Calculated properties

1. cubic Cr₆SnP [Pm3̄]: DFT (PBEsol) (remark: without LO-TO splitting) ω_max(Γ) 334 1/cm
2. monoclinic Cu₄ScInAl₂S₄Se₄ [C2], (100)-plane biaxial strain: +2%: DFT (r2SCAN) longest Al–neighbour distance in the first coordination sphere 2.407 Å, lattice strain Δd/d_0 of the (100) planes -1.790 %